Simulation summary

LiTaRuSi in F-43m by PET-OMat-S (machine-learned potential) -> formation enthalpy -0.50 eV per atom
SrY2Cl8 in P4/mmm by HSE06 -> formation enthalpy -2.42 eV per atom
Pd$_2$YGe$_2$ in P4/nmm by r2SCAN -> formation enthalpy -0.81 eV per atom
BiAg$_4$ in C2/m by r²SCAN+SOC -> formation enthalpy 0.10 eV per atom
PbSr$_2$O$_2$S$_2$ in C2/m by PBEsol -> formation enthalpy -1.73 eV per atom
Bi$_3$SbTe$_6$ in R-3m, 17% unlike-species pairs, R-3m ordering by MACE-MPA-0 (machine-learned potential) (remark: doubtful: it includes the strain energy of another functional's geometry) -> formation enthalpy -0.25 eV per atom
PdF$_2$ in Fm-3m by SCAN+rVV10 -> formation enthalpy -1.02 eV per atom [measured: PdF2 (phase not stated): formation enthalpy -112 kcal/mol (298 K)]
AuUAs$_2$ in P4/nmm by SCAN+rVV10 (remark: doubtful: it includes the strain energy of another functional's geometry) -> formation enthalpy -0.41 eV per atom
SnY$_2$C in P6$_3$/mmc by rev-vdW-DF2 (remark: doubtful: it includes the strain energy of another functional's geometry) -> formation enthalpy -0.65 eV per atom
1T-PtSe$_2$ in P-3m1 by AM05 (remark: doubtful: it includes the strain energy of another functional's geometry) -> formation enthalpy -0.32 eV per atom
SnFe$_2$ in P-3m1 by PET-OMat-S (machine-learned potential) -> formation enthalpy 0.16 eV per atom
B$_3$Al$_5$As$_3$Sb$_5$ in R3m by rVV10 (remark: doubtful: it includes the strain energy of another functional's geometry) -> formation enthalpy 0.13 eV per atom
Sn$_2$MoWY$_2$C in Cm by r2SCAN -> formation enthalpy -0.42 eV per atom
VLuPO in Pmma by r2SCAN -> formation enthalpy -1.94 eV per atom
SnAlAgTe$_4$ in I-4 by PBEsol -> formation enthalpy -0.21 eV per atom
BiScBa$_2$O$_6$ in R-3 by WC (remark: doubtful: it includes the strain energy of another functional's geometry) -> formation enthalpy -2.54 eV per atom
Cd2Hg4S3Se3 in Cm by N12 -> formation enthalpy -0.26 eV per atom
Ga$_3$In$_2$N$_5$ in R3m by PET-MAD-S 1.6 (machine-learned potential) -> formation enthalpy -0.37 eV per atom
NiAg$_2$ in P-3m1 by HSE06 (remark: doubtful: it includes the strain energy of another functional's geometry) -> formation enthalpy 0.29 eV per atom
AlCr$_5$ in C2/m by HSE06 -> formation enthalpy 0.82 eV per atom
LiAu$_2$Sb in P4/mmm by PET-MAD-S 1.6 (machine-learned potential) -> formation enthalpy -0.21 eV per atom
Au2In4Bi in I4mm by LDA (remark: doubtful: it includes the strain energy of another functional's geometry) -> formation enthalpy -0.02 eV per atom
MoHfN$_2$ in P4/mmm by optB88-vdW -> formation enthalpy -1.34 eV per atom
Fe$_4$TaHf in P-3m1 by r2SCAN -> formation enthalpy -0.16 eV per atom